Q: What does r²SCAN give for Ti₄Ir₇Sn₆ (Im-3m)?
A: The minimum Ir–Sn interatomic distance is 2.60 Å and the minimum Ti–Ir interatomic distance is 2.98 Å.

Task: estimate the r²SCAN result for ZrMo₂Mn₉ (Cm).
Answer: zz component of the Zr electric-field-gradient tensor in its principal axis system -4.10 ×10²¹ V/m², asymmetry parameter η of the Zr EFG tensor 0.69, magnitude of the Zr quadrupole coupling constant 17.4 MHz and highest pure quadrupole resonance frequency of zirconium 4.86 MHz